According to BLYP, CuMgBa (P-6m2) has a lowest zone-center optical phonon frequency (negative if imaginary) of 74.08 cm-1. According to DFT (PBEsol), GaTa2C (R3m) has a lowest zone-center optical phonon frequency (negative if imaginary) of 110.8 cm-1. According to r2SCAN meta-GGA, TaAgAl (Imma) has a lowest zone-center optical phonon frequency (negative if imaginary) of 50.85 cm-1. According to DFT (PBEsol), Co2B (I4/mcm) ((001) biaxial strain, ε = +1.6%) has a lowest zone-center optical phonon frequency (negative if imaginary) of 165.1 cm-1. According to DFT (PBEsol), AuPtBa2 (Amm2) (pressurized to 6 GPa) has a lowest zone-center optical phonon frequency (negative if imaginary) of 56.78 cm-1. According to SevenNet-l3i5 (machine-learned potential), ScRbK2I6 (R3) (keeping the K2RbYI6 lattice) has a lowest zone-center optical phonon frequency (negative if imaginary) of 22.36 cm-1. At the SevenNet-l3i5 (machine-learned potential) level, AlFe4VSi2 (R-3m) ((10-10) biaxial strain, ε = -2.25%) shows a lowest zone-center optical phonon frequency (negative if imaginary) of 125.1 cm-1. At the HSE06 hybrid DFT level, BaRh2As2 (I4/mmm) (on the lattice of BaRh2P2) shows a lowest zone-center optical phonon frequency (negative if imaginary) of 100.4 cm-1. At the r2SCAN meta-GGA level, PbGe5 (P63mc) (remark: metallic, and in good metals electrons carry most of the heat; the lattice part leaves out scattering by electrons, so may be too high) shows a lowest zone-center optical phonon frequency (negative if imaginary) of 24.49 cm-1, a direction-averaged lattice contribution to the thermal conductivity at 300 K of 10.03 W/(m·K), a κph(300 K) perpendicular to the c axis of 12.51 W/(m·K) and an average lattice thermal conductivity of the isotopically pure crystal at 300 K of 10.75 W/(m·K). At the PET-MAD-S 1.6 (machine-learned potential) level, AlRh2Nb (Fm-3m) shows a lowest zone-center optical phonon frequency (negative if imaginary) of -47.84 cm-1. At the AM05 level, cubic ZrMnF6 shows a lowest zone-center optical phonon frequency (negative if imaginary) of 33.96 cm-1. At the HSE06 hybrid DFT level, CoCa2O3 (P-3m1) shows a lowest zone-center optical phonon frequency (negative if imaginary) of 145.6 cm-1.